intermetallic Au6NiBi (P4/mmm, No. 123)
functional: r2SCAN meta-GGA
bulk modulus: 126 GPa